Computed values

When rocksalt SnSb (+1% equibiaxial strain in (001)) is calculated with r2SCAN, the crystallographic density D_x is 6.774 g/cm^3, the mean distance to the closest neighbouring atom is 3.064 Å, the smallest first-neighbour distance of antimony is 3.064 Å, the maximum first-shell bond length around antimony is 3.101 Å and the lattice strain perpendicular to the (001) planes is -0.203 %. Measurements on unstrained SnSb (B1, Fm-3m) find a density of 6.94 g/cm³.
When MoHfN₂ (space group P3̄m1) is calculated with PBEsol, the crystallographic density D_x is 11.77 g/cm^3, the mean distance to the closest neighbouring atom is 2.206 Å, the lattice parameter a is 2.925 Å, the c-axis lattice parameter is 5.758 Å and the average Hf-site bond length (6 nearest neighbors) is 2.245 Å.
We ran rev-vdW-DF2 on BiScInI (space group P6̄m2) and found that its crystallographic density D_x is 6.326 g/cm^3, its mean distance to the closest neighbouring atom is 2.962 Å, its lattice parameter a is 3.664 Å, its c-axis lattice parameter is 22.39 Å and its average Bi-site bond length (4 nearest neighbors) is 3.230 Å.
We ran r2SCAN on TiTa2NbO8 (space group Cmmm) and found that its crystallographic density D_x is 7.597 g/cm^3, its mean distance to the closest neighbouring atom is 2.007 Å, its lattice parameter a is 6.803 Å, its lattice constant b is 6.856 Å, its c-axis lattice parameter is 5.912 Å and its average Ta-site bond length (6 nearest neighbors) is 2.025 Å.
We ran PBE+D3(BJ) on ordered TaWS₃.₅Se₀.₅ (space group P3m1) and found that its crystallographic density D_x is 7.769 g/cm^3, its mean distance to the closest neighbouring atom is 2.448 Å, its lattice parameter a is 3.243 Å, its c-axis lattice parameter is 24.24 Å and its average W-site bond length (6 nearest neighbors) is 2.451 Å.
When ordered Si₀.₅Sn₀.₅ (space group P6₃/mmc) is calculated with PBE, the crystallographic density D_x is 5.313 g/cm^3, the mean distance to the closest neighbouring atom is 2.851 Å, the lattice parameter a is 3.861 Å, the c-axis lattice parameter is 7.108 Å and the smallest separation between any tin atom and another atom is 2.851 Å.
We ran r2SCAN on ordered ZnHf₀.₅Zr₀.₅O₃ (space group Fm3̄m) and found that its crystallographic density D_x is 6.137 g/cm^3, its mean distance to the closest neighbouring atom is 2.197 Å, its lattice parameter a is 8.130 Å and its average Zn-site bond length (12 nearest neighbors) is 2.874 Å.
We ran PBE on CuAu-I ordered InGaAs2 (space group P-4m2) and found that its crystallographic density D_x is 5.213 g/cm^3, its mean distance to the closest neighbouring atom is 2.554 Å, its lattice parameter a is 4.213 Å, its c-axis lattice parameter is 6.000 Å and its average As-site bond length (4 nearest neighbors) is 2.588 Å.
When ordered Al₁.₅In₀.₅O₃ (space group R3) is calculated with PBEsol, the crystallographic density D_x is 5.116 g/cm^3, the mean distance to the closest neighbouring atom is 1.898 Å, the lattice parameter a is 4.963 Å, the c-axis lattice parameter is 13.32 Å and the average In-site bond length (6 nearest neighbors) is 2.172 Å.
We ran PBEsol on cubic double perovskite Pb₂ScSbO₆ (+1.5% equibiaxial strain in (001)) and found that its crystallographic density D_x is 8.320 g/cm^3, its mean distance to the closest neighbouring atom is 2.170 Å, its smallest first-neighbour distance of antimony is 1.969 Å, its maximum first-shell bond length around antimony is 2.004 Å and its lattice strain perpendicular to the (001) planes is -0.952 %.
When tausonite (TiSrO₃) is calculated with PBE, the crystallographic density D_x is 4.988 g/cm^3, the mean distance to the closest neighbouring atom is 2.132 Å, the lattice parameter a is 3.938 Å and the average Sr-site bond length (12 nearest neighbors) is 2.785 Å. When TiSrO3 (Pm-3m) is measured, the density is 5.12 g/cm³ (perovskite, from unit-cell volume) and a = 3.905 Å (cubic perovskite, bulk).
When Sc2InGaS6 (space group Cm) is calculated with PBEsol, the crystallographic density D_x is 3.676 g/cm^3, the mean distance to the closest neighbouring atom is 2.396 Å, the lattice parameter a is 13.09 Å, the lattice constant b is 3.747 Å, the c-axis lattice parameter is 9.031 Å and the β (conventional cell) is 107.7 deg.
When AgAl (space group R3̄m) is calculated with PBE, the crystallographic density D_x is 6.596 g/cm^3, the mean distance to the closest neighbouring atom is 2.810 Å, the lattice parameter a is 2.966 Å, the c-axis lattice parameter is 13.37 Å and the average Ag-site bond length (12 nearest neighbors) is 2.888 Å.
When CoAl (space group R-3m) is calculated with PBE, the crystallographic density D_x is 5.739 g/cm^3, the mean distance to the closest neighbouring atom is 2.500 Å, the lattice parameter a is 2.715 Å, the c-axis lattice parameter is 11.68 Å and the smallest separation between any cobalt atom and another atom is 2.500 Å. Experimentally, CoAl (Pm-3m) has a density of 6.07 g/cm³ (pycnometric).
We ran PBE on GaLiO₂ (space group Cmmm) and found that its crystallographic density D_x is 3.895 g/cm^3, its mean distance to the closest neighbouring atom is 1.895 Å, its lattice parameter a is 7.689 Å, its lattice constant b is 7.752 Å, its c-axis lattice parameter is 3.109 Å and its average Li-site bond length (4 nearest neighbors) is 1.970 Å. When GaLiO2 (orthorhombic, class 2mm, Pna21) is measured, the density is 4.19 g/cm³.
When AlBiGa₂O₆ (space group Cm) is calculated with PBEsol, the crystallographic density D_x is 6.578 g/cm^3, the mean distance to the closest neighbouring atom is 1.913 Å, the lattice parameter a is 12.54 Å, the lattice constant b is 3.165 Å, the c-axis lattice parameter is 6.139 Å and the β (conventional cell) is 102.3 deg.
We ran PBEsol on CsW2O6 (space group Fd-3m) (-1% biaxial strain in the (001) plane) and found that its crystallographic density D_x is 7.288 g/cm^3, its mean distance to the closest neighbouring atom is 2.064 Å, its smallest first-neighbour distance of oxygen is 1.915 Å, its maximum first-shell bond length around oxygen is 1.926 Å and its lattice strain perpendicular to the (001) planes is 0.707 %.
We ran PBE on C₃Si₂ (space group R3m) and found that its crystallographic density D_x is 3.113 g/cm^3, its mean distance to the closest neighbouring atom is 1.755 Å, its lattice parameter a is 2.792 Å, its c-axis lattice parameter is 43.70 Å and its average C-site bond length (4 nearest neighbors) is 1.707 Å.
We ran rev-vdW-DF2 on PtSTe (space group P3m1) and found that its crystallographic density D_x is 8.778 g/cm^3, its mean distance to the closest neighbouring atom is 2.565 Å, its lattice parameter a is 3.770 Å, its c-axis lattice parameter is 10.90 Å and its average Pt-site bond length (6 nearest neighbors) is 2.565 Å.
When AlP (space group P6̄m2) is calculated with PBE, the crystallographic density D_x is 2.846 g/cm^3, the mean distance to the closest neighbouring atom is 2.568 Å, the lattice parameter a is 3.574 Å, the c-axis lattice parameter is 3.056 Å and the smallest separation between any aluminum atom and another atom is 2.568 Å. Experiment gives AlP (cubic, F-43m) a density of 2.4 g/cm³ (300 K).
When ordered W₀.₅Mo₀.₅N (space group C2/c) is calculated with PBE (remark: doubtful: the cells may differ in a second way, such as a distortion that only some of them made, so their differences needn't come from the stated change), the crystallographic density D_x is 12.61 g/cm^3, the mean distance to the closest neighbouring atom is 2.179 Å, the lattice parameter a is 5.710 Å, the lattice constant b is 9.894 Å, the c-axis lattice parameter is 5.739 Å and the β (conventional cell) is 90.02 deg.
We ran PBE+D3(BJ) on InSb₃Se₄Te₂ (space group R3m) and found that its crystallographic density D_x is 6.348 g/cm^3, its mean distance to the closest neighbouring atom is 2.879 Å, its lattice parameter a is 4.093 Å, its c-axis lattice parameter is 56.85 Å and its average In-site bond length (6 nearest neighbors) is 2.822 Å.
We ran PBEsol on Zn₂NiO₃ (space group Cm) (remark: not the ground state) and found that its crystallographic density D_x is 5.686 g/cm^3, its mean distance to the closest neighbouring atom is 1.942 Å, its lattice parameter a is 5.420 Å, its lattice constant b is 9.780 Å, its c-axis lattice parameter is 3.296 Å and its β (conventional cell) is 127.5 deg.
We ran PBEsol on Zn2SSe (space group R3m) and found that its crystallographic density D_x is 4.849 g/cm^3, its mean distance to the closest neighbouring atom is 2.347 Å, its lattice parameter a is 3.881 Å, its c-axis lattice parameter is 19.04 Å and its smallest separation between any zinc atom and another atom is 2.314 Å.